Formula & Space group & System & Theory & Remark & Result \\
\hline
Be2ZnCdSe4 & Pc & - & B3LYP & doubtful: it includes the strain energy of another functional's geometry & energy of mixing from BeZnSe2 and BeCdSe2 in the Pna21 structure 6.333 meV/atom \\
Li$_2$BeSiTe$_4$ & I$\bar{4}$ & at p = 6 GPa & r²SCAN & - & change in volume -12.74 % \\
Mg2Cd3ZnS6 & C222 & - & LDA & - & mean electron effective mass 0.16 m_e \\
Cs$_2$TiF$_4$Cl$_2$ & C2/m & at p = 1 GPa & HSE06 & - & calculated band gap 4.90 eV \\
InGa4As5 & R3m & - & PBEsol & - & shear modulus (Hill average) 37.83 GPa; Young's modulus (Hill average) 95.05 GPa; elastic constant C11 120.6 GPa; elastic constant C12 39.49 GPa; elastic constant C13 32.81 GPa; elastic constant C33 133.6 GPa \\
GaPSiTe & P3m1 & - & PBEsol+D3(BJ) & doubtful: it relaxed to a cell whose proportions differ from the given one's by over 8% & lowest optical phonon at the zone centre (negative if imaginary) 69.67 cm⁻¹ \\
InGa$_5$P$_5$Sb & P3m1 & -1.2% biaxial strain parallel to (0001) & r2SCAN+SOC & - & energy relative to the unstrained cell 3.559 meV/atom; mean in-plane stress, positive in tension -2.155 GPa \\
full-Heusler Fe$_2$GaV & - & - & PET-MAD-S 1.6 (machine-learned potential) & - & volume 11.4 Å³/atom \\